{"compound": "ordered KBa1.5Sr1.5", "space_group": "#160", "system": "(11-20)-oriented surface, d_slab = 7.1 Å", "method": "PBE", "mean nearest-neighbor separation [Å]": 4.251, "film thickness t from the outermost nuclear positions [Å]": 5.167, "min. internuclear distance [Å]": 4.155}
{"compound": "Ga2AlSb3", "space_group": "Imm2", "system": "(100) surface, 4.3 Å film", "method": "r²SCAN", "mean nearest-neighbor separation [Å]": 2.608, "film thickness t from the outermost nuclear positions [Å]": 2.741, "min. internuclear distance [Å]": 2.602}
{"compound": "ferroelectric LiTaO3", "space_group": "#161", "system": "(11-20)-oriented surface, d_slab = 7.8 Å", "method": "PBE0@PBE", "ionization potential (IP) [eV]": 8.58}
{"compound": "WC-type TaN", "system": "(11-20)-oriented surface, d_slab = 4.4 Å", "method": "PBEsol", "electron work function [eV]": 4.21, "measured": "TaN (phase not stated): work function = 4.3 eV (film, approximate, gate metal)"}
{"compound": "In2GaP2Sb", "space_group": "#156", "system": "(11-20)-oriented surface, d_slab = 6.4 Å", "method": "WC", "conduction band minimum below the vacuum level [eV]": 4.57}
{"compound": "CsKAgBiI4Br2", "space_group": "#119", "method": "PBEsol", "remark": "doubtful: the cell and its end members may not have kept one structure", "mixing energy relative to CsKAgBiBr6 and CsKAgBiI6 in the F-43m structure [meV atom⁻¹]": 3.060}
{"compound": "rocksalt LiBr", "system": "(001)-oriented surface, d_slab = 13.5 Å", "method": "HSE06@PBE", "conduction band minimum below the vacuum level [eV]": 1.30}
{"compound": "ordered Hf0.5Ti0.5Si2", "space_group": "#22", "system": "neutral interstitial O (O_i), 36-atom host supercell, chemical potentials taken from the elemental phases", "method": "MACE-MPA-0 (machine-learned potential)", "defect formation energy [eV]": -1.59}
{"compound": "Li3PS4", "space_group": "#121", "system": "(100)-oriented surface, d_slab = 8.4 Å", "method": "PBE", "γ_surf [J/m²]": 0.45}
{"compound": "K6Si2O7", "space_group": "#14", "method": "PBE+D3(BJ)", "remark": "doubtful: it includes the strain energy of another functional's geometry", "formation energy per atom [eV atom⁻¹]": -2.26}
{"compound": "KTaO3", "space_group": "#123", "system": "neutral O-site vacancy (V_O) (site 1 of 2), referenced to the elemental phases, 30 atoms per supercell, biaxial ε∥ = -1% in (001)", "method": "MACE-MPA-0 (machine-learned potential)", "defect formation energy [eV]": 5.61}
{"compound": "InP", "space_group": "P4/nmm", "system": "sheet, 4 layers", "method": "PBE+D3(BJ)", "theoretical band-gap energy [eV]": 0.00, "measured": "bulk InP (phase not stated): band gap = 1.34 eV (direct, optical)"}